In experiments on AlPO4 (berlinite, P3121), the density is 2.56 g/cm³. At the r2SCAN meta-GGA level, aluminium phosphate (AlPO4) (space group #2) shows a density of 1.65 g/cm^3.
At the r2SCAN meta-GGA level, Pt2MgScLa (space group #119) shows a density of 9.06 g/cm^3.
At the r²SCAN+rVV10 level, InRhBa2N (space group #123) (remark: elastically unstable) shows a density of 6.37 g/cm^3.
According to r²SCAN+U, WMnCuO6 (space group #102) has a density of 7.15 g/cm^3.
At the r²SCAN+rVV10 level, Na2(NH3)3BC3N3 (space group #36) shows a density of 1.33 g/cm^3.
According to r2SCAN meta-GGA, Rh2Ca8Sr (space group #12) has a density of 2.53 g/cm^3.
At the r2SCAN meta-GGA level, AlGaIr4Fe2 (space group #123) shows a density of 14.9 g/cm^3.
At the r2SCAN meta-GGA level, Ru3CoLa2 (space group #166) (remark: elastically unstable) shows a density of 9.62 g/cm^3.
According to r2SCAN meta-GGA, Zn3Ba4Ge (space group #25) has a density of 4.81 g/cm^3.
At the r2SCAN meta-GGA level, SnGa3In2 (space group #15) shows a density of 6.79 g/cm^3.
According to r²SCAN+U, BaNiRuO6 (space group C2) has a density of 5.13 g/cm^3.
According to r2SCAN meta-GGA, SnGa2AgBa (space group #44) has a density of 6.72 g/cm^3.
According to r2SCAN meta-GGA, Pt4FeCa2Ge3 (space group #115) has a density of 10.3 g/cm^3.
At the r²SCAN+rVV10 level, SnBiAgSe3 (space group #11) shows a density of 7.11 g/cm^3.
According to r²SCAN+U, TiSrF5 (space group #15) (remark: elastically unstable) has a density of 4.12 g/cm^3.
According to r2SCAN meta-GGA, CuScSnTe2Se (space group Cmcm) has a density of 6.26 g/cm^3.